First-principles data

CH3OH adsorbed on Mo(110) by optB88-vdW//rev-vdW-DF2 (remark: the same calculation in rev-vdW-DF2 missed its lab check on binding energies) => harmonic free energy of adsorption at 10 Pa (200 °C) 0.30 eV, harmonic free energy of adsorption at 10 Pa (300 °C) 0.53 eV, harmonic free energy of adsorption at 10 Pa (400 °C) 0.76 eV